First-principles data

Al(N(CH3)2)Cp adsorbed on Al/Co-terminated CoAl(110) / rev-vdW-DF2 / largest C-C bond length inside the adsorbate 1.52 Å / Al–C bond length in the adsorbate 2.18 Å
CCHCHCHCH(C)O adsorbed on Ru(10-11) / rev-vdW-DF2 / net charge of the adsorbed species by Bader analysis -1.66 e / adsorption-induced work function change at a coverage of one adsorbate per 0.93 nm² -0.40 eV / upper end of the adsorbate's harmonic vibrational spectrum 3024 cm-1
CH3CCH adsorption on Si-terminated MnP-type RhSi(011), axes ordered b < a < c / optB88-vdW//rev-vdW-DF2 (remark: the same calculation in rev-vdW-DF2 missed its lab check on binding energies) / ΔG of adsorption at 200 °C and a pressure of 10 Pa, harmonic adsorbate model -0.69 eV / ΔG of adsorption at 300 °C and a pressure of 10 Pa, harmonic adsorbate model -0.42 eV / ΔG of adsorption at 400 °C and a pressure of 10 Pa, harmonic adsorbate model -0.15 eV
non-crystalline Si3N4 with 4.3 surface NH2 and 4.3 surface NH per square nanometer, reaction N-H* + HfCp2Cl2 → N-Hf(C5H5)2Cl* + HCl (HfCp2Cl2 = dichlorobis(cyclopentadienyl)hafnium), supercell area of 1.16 nm² / HSE06-D3(BJ)//r²SCAN+rVV10 (remark: not checked against measurements; its edge-sharing tetrahedra may be unusually reactive; one patch of a glass that a learned potential made; the adsorbed by-product has given its proton to another atom; the slab has a lower form) / energy change of reaction from isolated reactants to adsorbed products -1.02 eV / energy cost of desorbing the volatile by-product 1.39 eV
Co/Si-terminated CoSi2(110) with adsorbed CH4 / detailed balance with unit sticking on r²SCAN+rVV10//rev-vdW-DF2 (remark: the same calculation in rev-vdW-DF2 missed its lab check on binding energies) / log10 k_des (s⁻¹) at 200 °C 10.8 / log10 k_des (s⁻¹) at 300 °C 11.0 / log10 k_des (s⁻¹) at 400 °C 11.0
a-InGaZnO4, O atom (neighbours Ga at 1.98 Å (which has 4 O), In at 2.10 Å (5 O), Zn at 2.14 Å (4 O), In at 2.18 Å (5 O); 2.45 Å from the defect) at interstitial H (charge -1; as H on metal; nearest metals Zn at 1.7 Å, Ga at 1.8 Å, Zn at 2.7 Å, Ga at 2.9 Å and Zn at 3.0 Å) / HSE06 on r²SCAN geometries (remark: such values missed their lab check; a learned potential made the glass; usually not the lowest form at this charge) / ¹⁷O quadrupole coupling C_Q (eQV_zz/h) 3.24 MHz / quadrupolar asymmetry 0.46
pair of neutral Li and Ba atoms in vacuum, lowest state found, E(AB) − E(A) − E(B) / scalar-relativistic PBE0 (remark: not checked against measurements) / interatomic potential energy U(r) at r = 0.8 Å 98.87 eV / interatomic potential energy U(r) at r = 0.9 Å 67.23 eV / interatomic potential energy U(r) at r = 1 Å 47.16 eV / interatomic potential energy U(r) at r = 1.1 Å 33.57 eV / interatomic potential energy U(r) at r = 1.2 Å 23.96 eV / interatomic potential energy U(r) at r = 1.3 Å 17.05 eV
amorphous HfO2 with 6.7 OH per nm², WCl5 adsorbed, 1.19 nm² cell / transition-state theory on HSE06-D3(BJ)//r²SCAN+rVV10 (remark: not checked against measurements; includes a rearrangement of the surface; one patch of a glass that a learned potential made) / Arrhenius activation energy of molecular desorption at 250 °C 3.13 eV / common logarithm of k_des in s⁻¹ for the molecularly adsorbed species leaving intact at 150 °C -19.2 / common logarithm of k_des in s⁻¹ for the molecularly adsorbed species leaving intact at 250 °C -12.1 / common logarithm of k_des in s⁻¹ for the molecularly adsorbed species leaving intact at 350 °C -7.2 / common logarithm of k_des in s⁻¹ for the molecularly adsorbed species leaving intact at 450 °C -3.7
gaseous AlMe2(CH2SiMe3), name: dimethyl(trimethylsilylmethyl)aluminium / r²SCAN-D4//ωB97X-D3(BJ) (remark: not checked against measurements; the ion is at best metastable) / adiabatic electron affinity 0.18 eV / VDE of the anion 0.89 eV
GaAs (gallium monoarsenide), Ir dopant on a Ga site / HSE (remark: a charge may not be stable) / most positive thermodynamically stable charge state 2 e
wurtzite ZnO alloyed with Li and In at 16.7% and 16.7% of the cation sites, respectively, cell and ions relaxed to zero stress, single Zn32Li8In8O48 SQS cell / r²SCAN+rVV10 (remark: not checked against measurements) / low-frequency dielectric constant for E ⊥ c, clamped cell 9.88 / clamped static relative permittivity along the c axis 12.80
Al3Sc (scandium trialuminide) [Pm-3m], freestanding 1.42 nm thick membrane with (111) surface orientation, made, 6-layer slab at 300 K, current in the [10-1] direction / RPBE on rescaled r²SCAN geometries (remark: not checked against measurements) / width-normalized ballistic conductance 6.66 G₀/nm / ballistic conductance per unit cross-sectional area 0.360 ×10¹⁵ S/m² / area-normalized ballistic conductance relative to bulk 0.641 / conductivity normalised by its bulk value at the same constant τ 0.387